| formula | space group | system | functional | remark | result |
|---|---|---|---|---|---|
| titanium monosilicide (TiSi) | Pnma | Hf impurity, chemical potentials bounded by the elemental phases or spontaneous vacancy formation, competing compounds not considered | optB86b-vdW on r2SCAN geometries | the same calculation in r2SCAN missed its lab check | Ti-rich equilibrium activation enthalpy of diffusion via V_Ti, with its most stable site as the zero of energy 6.64 eV; activation energy for Ti-vacancy-mediated diffusion at equilibrium under Si-rich conditions, referenced to the most stable site 5.09 eV |
| niobium mononitride (NbN) | Fm-3m | stretched along [111] with all other stress components relaxed to a constant 8 GPa hydrostatic pressure, stress and strain in excess of their hydrostatic values | DFT-r2SCAN | in r2SCAN the structure is unstable, or nearly so, even before it's strained | volume change at 40% tensile strain 15.9 %; volume change at 42.5% tensile strain 17.6 %; volume change at 45% tensile strain 19.4 %; volume change at 47.5% tensile strain 21.0 %; volume change at 50% tensile strain 22.5 %; volume change at 52.5% tensile strain 24.2 % |
| a single Ga adatom on Si(100)-(2×1), with one H on each dimer atom | - | - | transition-state theory on HSE06//r2SCAN+rVV10 with r2SCAN+rVV10's prefactor | the same calculation in r2SCAN+rVV10 missed its lab check on barriers | jump rate per path in the next-easiest direction after the easiest at 25 °C 1.8e+09 s⁻¹; jump rate per path in the next-easiest direction after the easiest at 100 °C 6.9e+09 s⁻¹; jump rate per path in the next-easiest direction after the easiest at 250 °C 3.2e+10 s⁻¹ |
| vacuum-separated Hf0.5Zr0.5O2 (100) slab containing 8 cation planes and constructed from the tetragonal structure (space group P42/nmc) | - | indexed with a = 3.6 Å, b = 3.6 Å, c = 5.2 Å, alternating Hf/Zr layers, coverage of 1 HF per 37 Å² surface cell on each side | r2SCAN on r2SCAN+rVV10 geometries | not checked against measurements; it may have no barrier to the lower form; only metastable | surface energy per unit area (mean of both faces, relative to the crystal and free HF at 0 K) 0.43 J m-2; formation energy relative to monoclinic P21/c bulk and gas-phase HF at 0 K 238.6 meV per cation |
| reaction HCOOH* → HCOO* + H* on Rh(211) precovered with 1.7 hfac per nm² | - | 1.78 nm² cell, hfac: hexafluoroacetylacetonate | optB88-vdW//rev-vdW-DF2 | the same calculation in rev-vdW-DF2 missed its lab check on clean surfaces' barriers; the layer has a lower arrangement that the search missed; the search may have missed a lower arrangement of the layer | activation barrier relative to the adsorbed reactant 0.61 eV; reverse activation barrier from the separately adsorbed products 1.27 eV |
| diffusion of the pair of substitutional C and a vacancy on N sites along the (10-12) twin boundary in WC-type TaN | - | - | RPBE | not checked against measurements | E_segr vs the same defect in bulk TaN (<0 = bound) -1.49 eV |
| interstitial hydrogen in amorphous indium germanium oxide (In:Ge = 5:1) | - | total charge -1, r(H–In)₁ = 1.82 Å, r(H–In)₂ = 1.98 Å, r(H···O) = 2.51 Å to the nearest O | DFT-r2SCAN | a learned potential made the glass; this method's wavenumbers just missed their lab check | ω_max of H (harmonic) 1586 1/cm; Bader atomic charge of H -0.42 e |
| anatase TiO2 (I41/amd) doped with Cl on 3.12% of the O sites (1.8×10²¹ cm⁻³) | - | neutral-dopant supercell, cell held at the pristine r2SCAN lattice, mirror-only site symmetry, spin-orbit coupling omitted | TASK on r2SCAN geometries | not checked against measurements | M_rms·V_cell for dopant scattering of electrons (q = 0.66 Å⁻¹, states 0.12 eV from E_c) 28 eV Å³ |
| initially clean Mo(100) after adsorption of 10.1 H atoms per nm² | - | surface unit cell of 0.79 nm² | r2SCAN+rVV10 | from a provisional projection; r2SCAN+rVV10's magnetism here may be an artefact | mean ICOHP of the intact Mo–Mo back bonds before modification, for surface Mo bonded to 2 H of the added atoms -2.18 eV; back-bond strength as mean ICOHP after modification, intact Mo–Mo bonds of surface Mo bonded to 2 added H -1.79 eV |
| Sr/Zr co-doped BaTiO3 perovskite (1 Sr replacing Ba and 1 Zr replacing Ti per 8 f.u.) | - | single SQS cell, stress σ = 0, SG R3m, pseudocubic setting with a ≤ b ≤ c | r2SCAN+rVV10 | not checked against measurements; the cell is polar, so this may be a frozen ferroelectric's response; includes local shifts around the defects | polarization P from ionic displacements and formal charges 21.3 μC cm⁻² |
| amorphous indium-gallium oxide (1:5 In:Ga) | - | O atom (bonded to 1 In and 2 Ga; to 1 In and 3 Ga without the defect; 3.66 Å from the defect) at interstitial H (charge -1; as H on metal; nearest metals Ga at 1.5 Å, Ga at 2.6 Å, Ga at 2.7 Å, In at 2.8 Å and Ga at 3.1 Å) | LAK on r2SCAN geometries | such values missed their lab check; a learned potential made the glass; usually not the lowest form at this charge; includes a lasting rearrangement of the glass | oxygen-17 quadrupolar coupling C_Q 3.12 MHz |
| gallium(III) nitride (GaN) | F-43m | shear plane (111), shear direction [11-2], remaining stresses zero | DFT-r2SCAN | - | τ_true at shear strain γ = 21% 11.0 GPa; τ_true at shear strain γ = 24.5% 12.1 GPa; τ_true at shear strain γ = 28% 13.2 GPa; τ_true at shear strain γ = 31.5% 14.2 GPa; τ_true at shear strain γ = 35% 15.3 GPa; τ_true at shear strain γ = 38.5% 16.3 GPa |